Crystal  Space group  System  Theory  Remark  Result
β-gallium oxide  -  complex formed by carbon on the oxygen site and the oxygen vacancy, charge -1, spin 1/2, on the O site with 3 Ga at a mean 1.91 Å and the O site with 4 Ga at a mean 2.01 Å, about Cs symmetry, nucleus: O with 4 Ga at 1.89 to 2.06 Å, 1.89 Å from the atom with the most spin  r2SCAN on HSE06 geometries  this charge is never the stable one  electric quadrupole interaction constant eQV_zz/h of O-17 -2.02 MHz; net unpaired spin inside the atomic Voronoi polyhedron 0.053 electrons
decomposition of Al(C2H5)2(Cp)* into Al(C2H5)(Cp)* and C₂H₅* on Al/Ni-terminated NiAl(110)  -  -  harmonic transition-state theory on rev-vdW-DF2  this method missed its lab check on barriers; an adsorbate's ring lies on the surface, and has nearly left its metal  decadic logarithm of the forward rate coefficient in s⁻¹ at 200 °C 9.1; decadic logarithm of the forward rate coefficient in s⁻¹ at 300 °C 9.8; decadic logarithm of the forward rate coefficient in s⁻¹ at 400 °C 10.3
amorphous In-Zn oxide (In:Zn = 1:3)  -  O atom (bonded to 1 In and 4 Zn; to 4 Zn without the defect; 2.58 Å from the defect) at interstitial H (charge -1; as H on metal; nearest metals Zn at 1.5 Å, Zn at 1.8 Å, Zn at 2.1 Å, Zn at 2.7 Å and Zn at 3.1 Å)  r²SCAN  such values missed their lab check; a learned potential made the glass; usually not the lowest form at this charge  ¹⁷O quadrupolar coupling constant C_Q 2.63 MHz; electric-field-gradient (EFG) asymmetry η 0.51
rhombohedral lanthanum aluminate  -  complex formed by strontium on the lanthanum site and strontium on the lanthanum site, charge 0, atom: Sr with 12 O at 2.37 to 3.07 Å, part of the defect  PBEsol ΔSCF on r2SCAN geometries  such values missed their lab check, which had only other elements  ΔEB(Sr 3d) relative to Sr_La (q = -1) -0.13 eV
2H-aluminum nitride  -  cadmium on the aluminum site, charge +1, spin 1, about C1 symmetry, nucleus: Al with 4 N at 1.87 to 1.89 Å, 1.89 Å from the atom with the most spin, the lower in isotropic coupling's size of 2 such  PBEsol on HSE06 geometries  the isotropic part lacks core polarization  ²⁷Al isotropic hyperfine coupling constant -7.93 MHz; ²⁷Al dipolar hyperfine coupling b (A∥ = a_iso + 2b) 0.20 MHz
N on O's site in amorphous Ga-Zn oxide (Ga:Zn = 1:2)  -  at an O site originally bonded to Ga at 1.89 Å, Ga at 1.95 Å, Zn at 2.09 Å, Zn at 2.15 Å  HSE  a learned potential made the glass; not checked against measurements, and a related check on crystals missed; one site in one model; may include the glass's own relaxation  (+/-) defect level above the top of the valence band 1.88 eV
β-silicon nitride  -  complex formed by oxygen on the nitrogen site and the nitrogen vacancy, at N sites with 3 Si neighbors (average 1.73 Å) and 3 Si neighbors (average 1.74 Å), spin moment 1 μB in the -1 charge state and 0 μB in the -2 charge state  r²SCAN  -  generalized coordinate change ΔQ, charge states -1/-2 2.40 amu^½ Å; maximum atomic displacement between charge states -1 and -2 0.41 Å
supported Ru5 cluster on low-cristobalite SiO₂(101) covered with OSiMe3 at 2.4 groups/nm² and OH at 2.4 groups/nm²  -  -  r2SCAN+rVV10  this method missed its lab check; reactions weren't searched for, so a lower one may exist  energy of the surface-bond-breaking configuration relative to the lowest-energy intact configuration -1.27 eV
the gas-phase ligand exchange Ru(CH2CHCH2)2(cod) + SiH3N(CH3)2 → Ru(CH2CHCH2)(N(CH3)2)(cod) + SiH3CH2CHCH2  -  cod: 1,5-cyclooctadiene  ωB97M-V//ωB97X-D3(BJ)  not checked against measurements; part of the path wasn't followed, so the barrier may be higher  activation enthalpy ΔH‡ at 298 K relative to separated reactants (singlet pathway) 176.4 kJ mol⁻¹
oxygen vacancy (V_O) in the vicinity of the SiO₂/GaN(11̄00) interface  -  0.7 Å into the amorphous SiO2 from interface 1, total charge 0, reaction: the O vacancy + H2 → 2 H on its cations  RPBE  one path at one site in one model; an end point may not be fully relaxed; more than one step, with one saddle converged; not checked against measurements  TS energy referenced to the separated reactants, neutral site and gas-phase H₂ 2.24 eV
gas-phase ion-pair formation e⁻ + Hf(MeCp)Me → HfMe⁺ + MeCp⁻ + e⁻  -  -  CCSD(T)//ωB97X-D3(BJ)  not checked against measurements  thermochemical onset at 0 K 9.11 eV
CH₃CH₂I* → CH₂CH₂I* + H* on Rh(111) precovered with 3.0 CH₂CHCH₂/nm²  -  surface cell area 1.01 nm²  optB88-vdW//rev-vdW-DF2  the same calculation in rev-vdW-DF2 missed its lab check on clean surfaces' barriers  activation energy from the adsorbed reactant 1.15 eV; transition-state destabilisation relative to the clean surface, both energies referenced to the gas (positive = less stable) 1.27 eV
amorphous In-Ga-Zn oxide (In:Ga:Zn = 4:1:1)  -  Ga atom (bonded to 4 O; 2.46 Å from the defect) at interstitial H (charge -1; as a hydroxyl; nearest metals In at 2.4 Å, Ga at 2.5 Å, In at 2.5 Å, In at 2.6 Å and Zn at 2.7 Å)  r²SCAN  such values missed their lab check; a learned potential made the glass; it may ionize in a larger cell; metals trap two of the electrons, and in HSE06 such forms are almost never as stable as charge +1; includes a lasting rearrangement of the glass; the sign means little, as η is near 1  C_Q(⁷¹Ga) -4.5 MHz; electric-field-gradient (EFG) asymmetry η 0.97
C (carbon)  #227  boron interstitial at the 90° Shockley partial, Burgers vector 1/6⟨112⟩, line along ⟨110⟩, glide plane (111), core structure: glide set, with the double-period reconstruction, one defect per 10.1 Å of line  r²SCAN  not checked against measurements  ε(+1/0) − E_VBM,bulk at the core 0.56 eV; ε(0/-2) − E_VBM,bulk at the core 2.81 eV; +1/0 charge-state transition energy in the bulk crystal, away from the dislocation, referenced to the bulk valence band edge 0.69 eV; 0/-1 charge-state transition energy in the bulk crystal, away from the dislocation, referenced to the bulk valence band edge 1.94 eV
a single Ni adatom on two layers of pseudomorphic Ni on Ru(0001)  -  -  transition-state theory on r2SCAN+rVV10  not checked against measurements; a lower route may have been missed; it's partly embedded in the top layer; the added element's arrangement is assumed; the prefactor is assumed, and may be tenfold off  surface-diffusion hop rate per path, lowest-barrier direction, 25 °C 1.5e+09 s⁻¹; surface-diffusion hop rate per path, lowest-barrier direction, 100 °C 1e+10 s⁻¹; surface-diffusion hop rate per path, lowest-barrier direction, 250 °C 9.5e+10 s⁻¹; surface-diffusion hop rate per path, lowest-barrier direction, 400 °C 3.5e+11 s⁻¹
Ni_2/RuO₂(110) (clean surface)  -  lowest in energy among the flat-lying isomers  GGA-PBEsol  the slab's magnetism may be an artefact  smallest Ni-Ni separation within the cluster 2.53 Å; minimum distance to surface O atoms 1.88 Å; Bader net charge on the supported cluster (positive = electron-deficient) 1.08 e; cluster-projected net spin moment, Hirshfeld scheme 1.4 μ_B; energy to detach the cluster from the support with its shape held frozen (positive if bound) 5.66 eV